We ran HSE06 on r2SCAN+rVV10 geometries on a free-standing (001) film of 3 cation layers cut from polar orthorhombic (Pca21) ZrO2 (polar axis c, bare, faces named by its polarization as cut) (remark: not checked against measurements; the film left that phase as it relaxed, and what it became depends on the search) and found that its slab energy in excess of the bulk crystal divided by the total area of both surfaces is 1.260 J/m², its energy with respect to the bulk monoclinic (P21/c) phase is 762.5 meV per cation and its electron potential energy in vacuum outside the positive polar surface minus that outside the negative one is -0.01 eV.

When a freestanding (011)-oriented HfO2 thin film 8 cation layers thick, cut from the ferroelectric orthorhombic Pca2_1 phase (polarization along c, fluorine substituted for oxygen 2:1 on both surfaces, 2 O replaced per surface per 37 Å² cell) is calculated with r2SCAN on r2SCAN+rVV10 geometries (remark: not checked against measurements; includes the effect of the field from its faces' net charge), the surface excess energy per unit area, averaged over the top and bottom surfaces and referenced to the crystal and free HF and H2O at 0 K is -0.271 J/m² and the energy with respect to the bulk monoclinic (P21/c) phase and isolated HF and H2O molecules at 0 K is -17.0 meV per cation.

When a freestanding (111)-oriented Hf0.5Zr0.5O2 thin film 5 cation layers thick, cut from the ferroelectric orthorhombic Pca2_1 phase (c-axis polarization, plane-by-plane Hf/Zr alternation, top and bottom each with 1 × (2 F in place of one O) per 45 Å² cell) is calculated with r2SCAN+rVV10 (remark: not checked against measurements; includes the effect of the field from its faces' net charge), the surface excess energy per unit area, averaged over the top and bottom surfaces and referenced to the crystal and free HF and H2O at 0 K is 0.785 J/m², the energy with respect to the bulk monoclinic (P21/c) phase and isolated HF and H2O molecules at 0 K is 261.2 meV per cation and the formation energy of the F-substituted slab from the clean slab and HF with loss of H2O, per O replaced by 2 F (negative if favourable) is -2.485 eV.